r2SCAN+rVV10 gives Ag2Pb2O3 (I4/mmm) an energy of formation of -0.68 eV per atom. r2SCAN meta-GGA gives Ta2ON2 (Cmcm) an energy of formation of -1.66 eV per atom. r2SCAN+U gives CuZnV2O6 (Cc) an energy of formation of -1.98 eV per atom. r2SCAN meta-GGA gives TcNi2B2 (C2/m) an energy of formation of -0.29 eV per atom. r2SCAN+rVV10 gives Bi2ZnZrO6 (P2_1/c) an energy of formation of -2.08 eV per atom. r2SCAN meta-GGA gives MnFe5B3 (Cmcm) an energy of formation of -0.23 eV per atom. r2SCAN meta-GGA predicts that CrPt5Ge6 (P2_1/m) has an energy of formation of -0.41 eV per atom. revTPSS predicts that Mn6GaGe (P4/mmm) has an energy of formation of -0.21 eV per atom.